GGA-PBEsol gives a 2D sheet of InSe (indium monoselenide) (uniaxial Δa/a0 = +1%, with a the shortest lattice vector) a lattice constant a of 4.043 Å, a lattice constant b of 11.03 Å, a mean distance to the nearest neighbour of 2.649 Å, a height between the outermost atoms of 3.358 Å, a shortest distance from In to its first shell of neighbours of 2.649 Å and a longest distance from In to its first shell of neighbours of 2.756 Å.
GFN1-xTB (tight binding) gives TaRu11 in R32 a shear modulus (Hill average) of 150.8 GPa, a Young's modulus (Hill average) of 371.1 GPa, an elastic constant C11 of 427.3 GPa, an elastic constant C12 of 134.0 GPa, an elastic constant C13 of 117.2 GPa and an elastic constant C33 of 472.2 GPa.
r²SCAN+rVV10 predicts that KNb4O5F in P4/mmm (+1.8% shear strain between [100] and [001]) has a density of states within about 0.4 eV of the Fermi level of 0.203 states/eV per atom.
GGA-PBEsol predicts that B8NAs4Sb3 in P3m1 has a density of states within about 0.4 eV of the Fermi level of 0.088 states/eV per atom.